Calculated properties

rhombohedral CsGeCl3 by evGW0 => computed energy gap 3.5 eV
BaZn2F6 (space group No. 162) by DFT-r2SCAN => formation enthalpy -3.1 eV/atom
Ba2SrHg2 (space group No. 127) by DFT-r2SCAN => computed energy gap 0.0 eV
K2CaRhSi (space group P4/nmm), compare: mixture by LDA against the same mixture => E(compound) − E(competing-phase mixture) in DFT-LDA 50 meV per atom
SrPoF6 (space group No. 148) by DFT-PBEsol => net magnetization 0.0 Bohr magnetons per atom
BaOs2B2 (space group No. 139) by r2SCAN+rVV10, from the optical spectrum => Drude plasma energy ħω_p 3.39 eV
CaSiAsBr3 (space group No. 156) by DFT-HSE06 => computed energy gap 2.5 eV
KGe5As5P2 (space group No. 12) by r2SCAN+rVV10 => lowest zone-centre optical mode frequency 20 cm⁻¹, highest phonon frequency at Γ with the non-analytical term correction 373 cm⁻¹
InSBr (space group No. 59) by r2SCAN+rVV10 => DOS effective mass of electrons mde 0.72 m_e, lightest principal electron mass 0.32 m_e, maximum directional electron effective mass 0.98 m_e, splitting between the lowest and next conduction bands at the conduction band minimum 0.06 eV, density of states effective mass of holes mdh 2.24 m_e, hole effective mass in the lightest direction 0.40 m_e
rock-salt CsF by DD-RSH-CAM with spin-orbit coupling => computed lowest direct band-to-band transition energy minus band gap in DD-RSH-CAM 0.08 eV
Ta2Si3Te (space group No. 63) by r2SCAN+rVV10 => formation enthalpy -0.4 eV/atom
Sc3TiS4 (space group No. 221) by DFT-r2SCAN => crystallographic density Dx 3.71 g/cm³, cohesive energy 5.53 eV/atom, electronic DOS g(EF) 0.381 per eV per atom
Cu3TeI (space group No. 4) by r2SCAN+rVV10 => crystallographic density Dx 6.27 g/cm³, cohesive energy 3.28 eV/atom, electronic DOS g(EF) 0.019 per eV per atom
NaCuZrS3 (space group No. 63) by r2SCAN+rVV10 => lowest zone-centre optical mode frequency 60 cm⁻¹, highest phonon frequency at Γ with the non-analytical term correction 344 cm⁻¹, mean polar phonon frequency 109 cm⁻¹
NbOF2 (space group No. 5), gap: HSE06, wavelength: 589, thickness: 500 by r2SCAN with independent particles and HSE06's gap, at long wavelengths => n(0) (IPA) 2.12, Δn(ω→0) in the IPA 0.752
NaS2O3 (space group No. 5) by DFT-HSE06 => computed energy gap 4.5 eV
TaSb2 (space group No. 12) by DFT-PBEsol => PBEsol (∂P/∂T)_V at 300 K 2.54 MPa/K, magnitude of the average linear CTE at 300 K from PBEsol 7.7 ppm/°C
Na2Ba4O4(O2) (space group No. 160) by DFT-HSE06 => computed energy gap 3.7 eV
rock-salt ScSb by DFT-r2SCAN => crystallographic density Dx 5.44 g/cm³, signed distance to the hull of all other phases (positive above) -209 meV per atom, cohesive energy 4.41 eV/atom, electronic DOS g(EF) 0.14 per eV per atom; vs experimental value: cohesive energy 774 kJ/mol (heats of formation)
Nb2W3C3N2 (space group No. 38) by time-dependent LDA => main peak position of the TDDFT energy-loss function 26.9 eV
ZnSe8 (space group No. 5) by r2SCAN+rVV10 => net magnetization 0.0 Bohr magnetons per atom
Cu3TaTe4 (space group No. 215) by r2SCAN+rVV10 => largest principal effective mass of holes 0.57 m_e, VB1–VB2 splitting at the VBM 0.00 eV, smallest splitting between the lowest and next conduction bands near the conduction band minimum 0.37 eV, closest approach in energy of the top valence band to the next lower band around the VBM 0.00 eV, limited electron density-of-states effective mass 2.35 m_e
ZnSi2O5 (space group No. 66) by r2SCAN, of the electrons alone, at long wavelengths => n 1.540, birefringence magnitude 0.046
MgSn2(BO3)2 (space group No. 147) by r2SCAN+rVV10 => net magnetization 0.0 Bohr magnetons per atom